| Formula | Case | Functional | Remark | Result |
|---|---|---|---|---|
| Sb + Hg system (two neutral atoms in free space) | lowest electronic state found, unrestricted calculation | scalar-relativistic r²SCAN | - | expectation value of S² (0.4 Å apart) 0.77; expectation value of S² (0.45 Å apart) 0.76; expectation value of S² (0.5 Å apart) 0.76; expectation value of S² (0.6 Å apart) 3.76; expectation value of S² (0.7 Å apart) 0.76; expectation value of S² (0.8 Å apart) 0.75 |
| polar orthorhombic (Pca21) HfO2 with Nb on 3.12% of the cation sites and N on 1.56% of the anion sites | stress-free, one quasi-random Hf31NbO63N cell, single domain, axis 1 the long one and 3 along the polarization as counted from fluorite | r2SCAN | not checked against measurements | piezoelectric constant d33 -1.4 pm/V; piezoelectric constant d31 -4.2 pm/V; piezoelectric constant d32 -1.9 pm/V; piezoelectric constant d15 -3.7 pm/V; piezoelectric constant d24 7.0 pm/V; piezoelectric constant d33,f of a clamped film (along c) -3.08 pm/V |
| gas-phase dissociative ionization e⁻ + NEtMe → CH3NCHCH3⁺ + H + 2 e⁻ | parent molecule: ethylmethylaminyl radical | B2GP-PLYP-D3(BJ)//ωB97X-D3(BJ) | not checked against measurements | thermochemical threshold energy at 0 K 9.88 eV |
| monoclinic HfO2 | oxygen-vacancy-assisted migration of oxygen-site sulfur, path: the lowest for long-range travel within one plane, charge 0 | PBEsol | not checked against measurements | migration barrier 2.71 eV |
| amorphous In-Ga-Zn oxide (In:Ga:Zn = 4:1:1) | O atom (bonded to 2 In and 1 Ga; 3.31 Å from the defect) at an O vacancy holding one H (charge -1; as H on metal; the missing O was bonded to 4 In; nearest metals Ga at 1.7 Å, In at 1.7 Å, In at 1.8 Å, In at 3.2 Å and Zn at 3.6 Å) | r2SCAN | not checked against measurements; a learned potential made the glass; it may ionize in a larger cell; metals trap two of the electrons, and in HSE06 such forms are almost never as stable as charge +1; without the cell's charged background, about 0.2 eV higher per unit of positive charge; with the core hole its sign may differ | initial-state O 1s binding-energy shift (relative to its element's mean in the defect-free film) 0.11 eV; initial-state O 1s binding-energy shift (relative to the same atom without the defect) -0.06 eV |
| Mn + Pt system (two neutral atoms in free space) | putative electronic ground state | scalar-relativistic r²SCAN | - | highest occupied orbital energy (0.3 Å apart) -5.61 eV; highest occupied orbital energy (0.35 Å apart) -6.04 eV; highest occupied orbital energy (0.4 Å apart) -4.39 eV; highest occupied orbital energy (0.45 Å apart) -4.37 eV; highest occupied orbital energy (0.5 Å apart) -4.16 eV; highest occupied orbital energy (0.6 Å apart) -4.34 eV |
| wurtzite AlN with 41.7% Gd on the cation sublattice | zero external stress, random alloy modelled by one Al28Gd20N48 SQS | r2SCAN | not checked against measurements | lattice constant a 3.425 Å; lattice constant c 5.309 Å |
| O vacancy in the vicinity of the a-In2O3/a-HfO2 interface | distance to interface 2 = 1.6 Å, in a-In2O3, In coordination number 4 | HISS | one site in one model; one charge is only metastable; the glass itself may hold the carrier; a nearby site is lower; a lower state of another sort isn't counted; not converged with the cell's size; a lower structure may be missing; the same calculation in HSE06 missed its lab check | transition level above valence band of amorphous In2O3 (+2/0) 3.82 eV |